First-principles data

At the PBEsol level, LaLuO3 [P2_1/m, monoclinic] (biaxial ε_∥ = +1%, (001) plane) shows a distance from oxygen to the furthest atom in its first coordination sphere of 2.452 Å and a strain perpendicular to the (001) plane of -1.226 %.

At the PBE+U level, Gd3MnPb3Bi2 [P63/mcm] shows an E_form of -0.3 eV/atom.

At the PBEsol level, NbV2WSi8 [Pmmm] (at 8 GPa) shows a density of states within about 0.4 eV of the Fermi energy of 0.330 states/eV per atom.

At the PBE+D3(BJ) level, MoSSe [Cm, monoclinic] (biaxial ε_∥ = +0.5%, (100) plane) shows a hole effective mass m_h* harmonically averaged over directions of 0.808 m₀, an elastic strain energy of 0.607 meV atom⁻¹ and a direction-averaged in-plane stress σ_ip (positive for tension) of 1.222 GPa.